Computed values

NpSi3 in P4/mmm, No. 123, ε_biax = +1.6% in the (001) plane
functional: DFT-HSE06
volume per atom: 17.1 Å³ per atom